Computed values

Task: estimate the GGA-PBEsol result for Si self-diffusion along the Σ5 (001) twist grain boundary in diamond-cubic Si (charge 0) (remark: not checked against measurements).
Answer: migration activation energy of Si monovacancies along [310] 1.55 eV, migration activation energy of Si monovacancies along [-130] 1.55 eV, Si self-interstitial Em ∥ [310] 0.86 eV and Si self-interstitial Em ∥ [-130] 0.93 eV